compound & symmetry & case & functional & remark & result \\
\hline
InCu$_{4}$Mn & F$\bar{4}$3m & - & DFT (r2SCAN) & - & minimum optical phonon frequency ω$_{min}$ at the Γ point (imaginary modes negative) 88.11 cm^-1 \\
Cu2Au2Ag & C2/c & - & DFT (r2SCAN) & - & smallest first-neighbour distance of silver 2.683 Å; largest Ag–ligand distance in the first coordination shell 2.860 Å \\
chalcopyrite SnMgAs$_{2}$ & - & - & DFT (r2SCAN) & - & modulus of rigidity (Hill average) 25.23 GPa; VRH-averaged elastic modulus E 65.46 GPa; c$_{11}$ 75.68 GPa; c$_{12}$ 42.24 GPa; c$_{13}$ 43.74 GPa; c$_{33}$ 74.01 GPa \\
AgKRbAs & P2$_{1}$/m & - & hybrid DFT (HSE06) & - & theoretical energy gap 1.7 eV \\
GaTiSi & Cmcm & biaxially strained by -2.4% in the (001) plane & DFT (LDA) & - & volume 14 Å3/atom \\
LiNbO3-type MgTiO3 & R3c & - & PBEsol+DMFT & - & maximum dynamically screened moment of a d shell in the paramagnetic state 0.027 μ_B; maximum equal-time d-shell moment 1.171 μ_B \\
Al$_{2}$InRe & I4/mmm & at the lattice parameters of MnInAl$_{2}$ & DFT (LDA) & - & N(E) within ~0.2 eV of E$_{F}$ 0.622 states/eV per atom; mean Fermi speed 3.407 10⁵ m/s \\
SnSr$_{2}$Se$_{3}$ & P$\bar{3}$m1 & - & vdW-DF3-opt1 & - & E$_{f}$ -1.6 eV per atom \\
CuSn & R$\bar{3}$m & - & WC & doubtful: it includes the strain energy of another functional's geometry & ΔE (vs. P63/mmc phase) 183.2 meV per atom \\
orthorhombic perovskite potassium niobate & - & sheared by +3.38% between the [001] and [100] axes & DFT (PBEsol) & - & theoretical energy gap 2.1 eV \\
BaPO$_{3}$ & Fm$\bar{3}$m & - & vdW-DF2 & - & theoretical direct band gap 1.194 eV \\
RhRuFeGe & F$\bar{4}$3m & - & DFT (LDA) & - & N(E) within ~0.2 eV of E$_{F}$ 0.901 states/eV per atom; mean Fermi speed 2.073 10⁵ m/s; spin polarisation of the electronic states near the Fermi level -58.09 %; largest local spin magnetic moment μ$_{spin}$ 2.851 μ_B \\